DFT results

| Compound | Symmetry | System | Method | Remark | Result |
|---|---|---|---|---|---|
| β-Si3N4 | P63/m | vacancy of Si, charge 0, spin 1, about Cs symmetry, nucleus: N with 2 Si at 1.70 to 1.71 Å, with the most spin, mean of 2 alike | DFT-HSE06 | - | p-orbital spin population in the atom's PAW sphere 0.514 electrons |
| TiN (100), bare | - | reaction benzotriazole → C6H4N3* + H* (by N-H scission, with the H going to the surface's N), 10 Pa gas pressure, 1.16 nm² cell | transition-state theory on r²SCAN+rVV10 | this method missed its lab check on sticking probabilities; the product can fall back, so it assumes a further step that takes 1 s; with estimated vibrations | common logarithm of the net per-site reaction rate in s⁻¹ at 150 °C, competition from other reactions ignored 0.3; common logarithm of the net per-site reaction rate in s⁻¹ at 250 °C, competition from other reactions ignored 0.2; common logarithm of the net per-site reaction rate in s⁻¹ at 350 °C, competition from other reactions ignored -0.8; common logarithm of the net per-site reaction rate in s⁻¹ at 450 °C, competition from other reactions ignored -2.6 |
| gas-phase reaction YCp2(NEt2) → YCp2 + NEt2 | - | - | a collision-limit estimate on ωB97M-V//PBE0-D3(BJ) | not checked against measurements | log10 of an upper bound on the high-pressure rate constant in s⁻¹ at 200 °C -19.1; log10 of an upper bound on the high-pressure rate constant in s⁻¹ at 300 °C -12.3; log10 of an upper bound on the high-pressure rate constant in s⁻¹ at 400 °C -7.5 |
| gas-phase reaction [InHCl2]2 → 2 InHCl2 | - | - | r²SCAN-D4//PBE0-D3(BJ) | not checked against measurements | enthalpy of dissociation at 298 K 129.8 kJ mol⁻¹ |
| interstitial C near the SiO$_{2}$/4H-SiC interfaces on both polar faces | - | 6.1 Å into the 4H-SiC from interface 2, the C face, (000-1), of 4H-SiC against SiO2, bonded to 1 C + 2 Si at charge +2, bonded to 4 Si at charge -2 | HISS | one site in one model; a lower state of another sort isn't counted; the defect moves or rebonds away from this site; the same calculation in HSE06 missed its lab check | position of the 0/-1 charge transition level relative to the valence-band maximum of 4H-SiC 3.06 eV; position of the -1/-2 charge transition level relative to the valence-band maximum of 4H-SiC 3.15 eV |
| Mo(NH)Cl$_{2}$(a) + H(a) → Mo(NH)Cl(a) + HCl(a) step on a β-Mo$_{2}$N(001) slab with both Mo and N in the terminating layer | - | - | RPBE//rev-vdW-DF2 | this method puts whole depositions too far uphill | surface reaction energy ΔE, each adsorbate in its own cell 1.45 eV |
| Sc-doped tetragonal (P42/nmc) HfO$_{2}$ with Sc on 6.25% of cation sites and compensating vacancies on 1.56% of O sites | - | ε$_{xx}$ = ε$_{yy}$ = -1% referred to the polar phase's (001) plane, this phase's own lowest-energy orientation, one SQS realization, Hf$_{30}$Sc$_{2}$O$_{63}$ | DFT (LDA) | not checked against measurements | average high-frequency dielectric constant ε$_{∞}$ 5.19 |
| non-polar orthorhombic HfO$_{2}$ (space group Pbcn) co-doped with 3.12 cat.% Sc and 3.12 cat.% Nb | - | zero external stress, random alloy modelled by one Hf$_{30}$ScNbO$_{64}$ SQS | DFT (LDA) | not checked against measurements | computed band gap (counting any defect levels) 3.73 eV |
| Mn-doped polar orthorhombic HfO$_{2}$ (Pca2₁) with Mn on 3.12% of cation sites and charge-compensating vacancies on 1.56% of O sites | - | zero stress, single Hf$_{31}$MnO$_{63}$ SQS, single domain, axis 1 ∥ long axis, axis 3 ∥ P (fluorite reference) | r²SCAN+rVV10 | - | clamped-ion piezoelectric constant e33 0.59 C m⁻²; internal-relaxation part of the piezoelectric stress coefficient e33 -1.86 C m⁻²; clamped-ion elastic constant C33 445 GPa |
| single Cr atom on suspended single-layer 1T-ZrS$_{2}$ with one V_S in the top face | - | adsorption minimum, atom coming from beneath the sheet | r²SCAN+rVV10 | this method missed its lab check | height relative to the layer mid-plane (negative below) -2.06 angstrom |
| anatase (titania) | - | complex formed by the H interstitial and a F atom occupying an O lattice site (H$_{i}$–F$_{O}$), charge +2, atom: Ti with 5 O at 1.87 to 1.94 Å and 1 F at 2.22 Å, 2.2 Å from the defect | DFT-r2SCAN | - | net Bader charge on Ti in the ground state 2.33 e; Bader charge difference Δq of Ti (defective minus pristine crystal) 0.00 e |
| 4H-silicon carbide | - | Y atom occupying a Si lattice site (YSi), 4H, Si(k) site, q = -1 | PBEsol (partly with r²SCAN force constants) + T-matrix | not checked against measurements; the defect's scattering is probably a little low; a weak resonance can come from the cell's size; from a small supercell, whose images affect the defect strongly | frequency of resonant phonon scattering 3.7 THz |